Simulation summary

Within HSE06 hybrid DFT, an As dangling bond backed by one each of As, Ga and In, with a NH₂ group added, near the interface of Al₂O₃ on As-terminated In₀.₅Ga₀.₅As(001) (1.3 Å deep in In₀.₅Ga₀.₅As, measured from interface 2, its As-terminated (001) bottom face adjoining Al₂O₃) (remark: one site in one model; the site was built around H, so may be tight; a lower structure may be missing; the passivant also bonds to other atoms; the defect moves or rebonds away from this site; its depth differs with its charge; not checked against measurements) is found to have an E_b (positive if bound) relative to an isolated NH₂ radical at fixed charge -1 of 1.96 eV.